Calculated properties

1. Cl10 Mg3 Rb4 (#139): r2SCAN+rVV10 mean atomic volume 26.0 Å^3/atom
2. Ge15 Ni16 Te1 (#6): r2SCAN meta-GGA mean atomic volume 13.9 Å^3/atom
3. TiAsTe4 (Cm): r2SCAN+D4 mean atomic volume 27.9 Å^3/atom
4. Sr6Ni2MnMo3O18 (P-1): r2SCAN meta-GGA mean atomic volume 12.3 Å^3/atom